DFT results

formula  symmetry  case  method  remark  surface energy [J/m2]
TiNb2Mo3 intermetallic  Amm2  (010) surface plane, 11.4 Å film  PET-MAD-S 1.6 (machine-learned potential)  -  2.6
ZrAuCu  I4mm  (100) surface, 6.8 Å film  r²SCAN+SOC  doubtful: it includes the strain energy of another functional's geometry  1.9
Ag3CuAl3 intermetallic  I4mm  (110) surface plane, 6.3 Å film  HSE06 hybrid DFT  doubtful: it includes the strain energy of another functional's geometry  0.9
BaCo2Ge2  I4/mmm  (100) surface, 4.0 Å film  GGA-PBEsol  -  1.3
HfTiMoPd intermetallic  P4mm  (110) surface plane, 6.8 Å film  GGA-PBEsol  -  2.3
Hf5MnFe4 intermetallic  P4/mmm  (110) surface plane, 4.4 Å film  GGA-PBEsol  -  2.3
cobalt palladium phosphide (CoPdP)  P4/nmm  (100) surface plane, 3.6 Å film  TM  doubtful: it includes the strain energy of another functional's geometry  2.1
Sc6Sn2N  Fm-3m  (111) surface, 10.3 Å film  MACE-MPA-0 (machine-learned potential)  -  1.1
Ag2PbBr4  C2/m  (110) surface, 12.7 Å film  HSE06 hybrid DFT  doubtful: it includes the strain energy of another functional's geometry  0.1
VWFe2  P4/mmm  (110) surface, 7.8 Å film  GGA-PBEsol  -  3.3
lanthanum gold zinc silicide (LaAuZn2Si)  Imm2  (010) surface plane, 12.7 Å film  HSE06 hybrid DFT  doubtful: it includes the strain energy of another functional's geometry  1.2
titanium cobalt germanide (Ti2Co3Ge)  P63/mmc  (10-10) surface plane, 12.5 Å film  GGA-PBEsol  -  2.8
Sc4Zn intermetallic  I4/mmm  (101) surface plane, 9.6 Å film  rev-vdW-DF2  doubtful: it includes the strain energy of another functional's geometry  1.5
MgLa2Y intermetallic  C2/m  (100) surface plane, 5.2 Å film  r2SCAN meta-GGA  -  0.8
iron silicide (Fe10Si)  C2/m  (100) surface plane, 5.0 Å film  GGA-PBEsol  -  3.2
Sc3Ir2Co intermetallic  Cmmm  (010) surface plane, 13.4 Å film  PET-OMat-S (machine-learned potential)  -  1.7
Mg3La4Y  P4/mmm  (110) surface, 5.4 Å film  vdW-DF-cx  doubtful: it includes the strain energy of another functional's geometry  1.0
Ca3AgIn2 intermetallic  P4/mmm  (110) surface plane, 10.5 Å film  rev-vdW-DF2  doubtful: it includes the strain energy of another functional's geometry  0.7
Nb2MoNi intermetallic  P4/mmm  (110) surface plane, 4.5 Å film  HISS  doubtful: it includes the strain energy of another functional's geometry  2.4
PtNi3 intermetallic  I4/mmm  (100) surface plane, 7.2 Å film  r2SCAN meta-GGA  -  2.4
TaAs  P63/mmc  (11-20) surface, 10.0 Å film  HSE06 hybrid DFT  doubtful: it includes the strain energy of another functional's geometry  1.8
cesium actinium sulfide (CsAcS2)  R-3m  (11-20) surface plane, 11.1 Å film  r²SCAN+rVV10  -  0.7
As2SeSiY4  I-4m2  (100) surface plane, 11.5 Å film  SOGGA  doubtful: it includes the strain energy of another functional's geometry  0.8
AgSnBi intermetallic  I4mm  (100) surface plane, 8.4 Å film  r2SCAN meta-GGA  doubtful: it includes the strain energy of another functional's geometry  0.4
CrPt5 intermetallic  Cmmm  (010) surface plane, 11.7 Å film  r2SCAN meta-GGA  -  1.8
ordered NbW0.8Mo0.2  P4/mmm  (101) surface plane, 12.6 Å film  r2SCAN meta-GGA  -  3.4
BaSrAg2Zn2 intermetallic  P-3m1  (11-20) surface plane, 4.6 Å film  r2SCAN meta-GGA  -  0.7
palladium platinum germanide (PdPtGe)  I-4m2  (100) surface plane, 4.0 Å film  rVV10  doubtful: it includes the strain energy of another functional's geometry  1.3
TiMo  Pmmn  (100) surface, 6.6 Å film  GGA-PBEsol  -  2.5
platinum copper arsenide (Pt6Cu5As)  Immm  (001) surface plane, 17.6 Å film  GGA-PBEsol  -  2.2
Nb2W8Mo intermetallic  C2/m  (100) surface plane, 15.6 Å film  rev-vdW-DF2  doubtful: it includes the strain energy of another functional's geometry  3.7
CaZn3Ga intermetallic  I4mm  (100) surface plane, 4.2 Å film  r²SCAN+rVV10  doubtful: it includes the strain energy of another functional's geometry  1.2